{"formula": "Sr2CaNi3Si6", "sg": "C2/m", "xc": "HSE06", "heat of formation [eV/atom]": -0.56}
{"formula": "SrZn2Ge2", "sg": "C2/m", "xc": "OFR2", "remark": "doubtful: it includes the strain energy of another functional's geometry", "heat of formation [eV/atom]": -0.41}
{"formula": "cubic Co4MnSc", "sg": "F-43m, #216", "xc": "PBEsol", "heat of formation [eV/atom]": -0.15}
{"formula": "orthorhombic ZnMo2Ti3", "sg": "Cmmm, #65", "xc": "LDA", "remark": "doubtful: it includes the strain energy of another functional's geometry", "heat of formation [eV/atom]": -0.17}
{"formula": "rhombohedral BiSb3Te6", "sg": "R3m, #160", "xc": "rVV10", "heat of formation [eV/atom]": -0.15}
{"formula": "Ca2PbBr6", "sg": "C2/m", "xc": "vdW-DF2", "heat of formation [eV/atom]": -2.08}
{"formula": "wurtzite-derived Mg2PN3", "xc": "PET-OMat-S+D3(BJ) (machine-learned potential)", "heat of formation [eV/atom]": -1.12}
{"formula": "cubic BiPt4Mn4Sb3", "sg": "P-43m, #215", "xc": "HSE06", "heat of formation [eV/atom]": -0.67}
{"formula": "RbAgSb2S4", "sg": "C2", "xc": "LDA", "remark": "doubtful: it includes the strain energy of another functional's geometry", "heat of formation [eV/atom]": -0.43}
{"formula": "Rb2AcBiS4", "sg": "P2/m", "xc": "PBEsol", "heat of formation [eV/atom]": -1.36}
{"formula": "hexagonal Pt3Mo", "sg": "P6_3/mmc, #194", "xc": "r2SCAN", "heat of formation [eV/atom]": -0.25}
{"formula": "tetragonal Al4Ti2Ta", "sg": "I4/mmm, #139", "xc": "optB88-vdW", "heat of formation [eV/atom]": -0.28}
{"formula": "orthorhombic CrTi2Hf", "sg": "Immm, #71", "xc": "LAK", "remark": "doubtful: it includes the strain energy of another functional's geometry", "heat of formation [eV/atom]": 0.21}
{"formula": "hexagonal Ga3AlAg6Eu2", "sg": "P-6m2, #187", "xc": "PBEsol", "heat of formation [eV/atom]": -0.28}
{"formula": "NaLi3Te2", "sg": "P-4m2", "xc": "LDA", "heat of formation [eV/atom]": -0.99}
{"formula": "monoclinic AuLiAs2", "sg": "C2/m, #12", "xc": "r2SCAN", "heat of formation [eV/atom]": -0.35}
{"formula": "hexagonal GaCuHf", "sg": "P-6m2, #187", "xc": "SCAN+rVV10", "heat of formation [eV/atom]": -0.51}
{"formula": "kesterite SnZnAg2Te4", "xc": "PET-OMat-S (machine-learned potential)", "heat of formation [eV/atom]": -0.24}
{"formula": "rock-salt indium phosphide", "sg": "Fm-3m, #225", "experiment": "InP (F-43m): formation enthalpy -88.7 kJ/mol (298 K)", "xc": "MS2", "heat of formation [eV/atom]": 0.00}
{"formula": "tetragonal SnCs2Cl2Br2", "sg": "I4/mmm, #139", "xc": "r2SCAN", "heat of formation [eV/atom]": -1.75}
{"formula": "trigonal Ta3Ge2Sn", "sg": "P3m1, #156", "xc": "r2SCAN+SOC", "heat of formation [eV/atom]": 0.45}
{"formula": "tetragonal Ag2BeSiO4", "sg": "I-4, #82", "xc": "MACE-MPA-0 (machine-learned potential)", "heat of formation [eV/atom]": -1.87}
{"formula": "monoclinic VZrC", "sg": "P2_1/m, #11", "xc": "HSE06", "heat of formation [eV/atom]": -0.53}
{"formula": "hexagonal Pd3B", "sg": "P6_322, #182", "xc": "optB88-vdW", "remark": "doubtful: it includes the strain energy of another functional's geometry", "heat of formation [eV/atom]": -0.21}
{"formula": "tetragonal Zn3BeSe4", "sg": "P-4m2, #115", "xc": "r2SCAN+D3(BJ)", "heat of formation [eV/atom]": -0.83}
{"formula": "cubic Na6OTe2", "sg": "Fm-3m, #225", "xc": "PBEsol", "heat of formation [eV/atom]": -0.96}
{"formula": "tetragonal YNbO4", "sg": "I41/a", "xc": "PBEsol", "heat of formation [eV/atom]": -3.27}
{"formula": "monoclinic AgAuRb2Se2", "sg": "C2/m, #12", "xc": "optB88-vdW", "heat of formation [eV/atom]": -0.77}
{"formula": "CsNaAg2Se2", "sg": "P-3m1", "xc": "MS-PBEl", "heat of formation [eV/atom]": -0.64}
{"formula": "hexagonal FeGeN2", "sg": "P6_3/mmc, #194", "xc": "r2SCAN", "heat of formation [eV/atom]": 0.30}
{"formula": "orthorhombic Ga3InPSb2As", "sg": "Pmm2, #25", "xc": "PBEsol", "heat of formation [eV/atom]": -0.16}
{"formula": "monoclinic Hg2Rb2TeSe", "sg": "C2/m, #12", "xc": "r2SCAN", "heat of formation [eV/atom]": -0.71}